DFT results

| Crystal | Functional | Remark | Transition-state Hf–H bond length for the bond being broken [angstrom] | TS imaginary mode frequency with a frozen slab (absolute value) [cm^-1] | Q_ads^TS (Bader, net) [e] | Zero-point vibrational energy correction to the forward reaction barrier [eV] |
|---|---|---|---|---|---|---|
| Hf–H bond cleavage HfH* → Hf* + H* on the Hf/N-terminated (100) face of HfN | rev-vdW-DF2 | the program warned about an electronic state | 3.39 | 338 | -0.28 | -0.06 |